DFT results

HSE06+BSE gives Ga₂SiGeO₆ (P31m, trigonal) (at 6 GPa) a real part of the complex refractive index at 589 nm with excitonic effects of 1.933. HSE06+BSE gives Sr2MgI6 (C2/m) a real part of the complex refractive index at 589 nm with excitonic effects of 2.178.